near-interfacial O vacancy in the am-Al₂O₃/ZnO(112̄0) heterostructure, 5.5-Å depth into ZnO relative to interface 1, bonded to 4 Zn atoms by DFT (r2SCAN) (remark: one site in one model; a metastable level in HSE06; the same calculation in HSE06 missed its lab check) -> Fermi level position above the ZnO VBM where the stable charge state changes between +2 and +1 0.93 eV, Fermi level position above the ZnO VBM where the stable charge state changes between +1 and 0 0.38 eV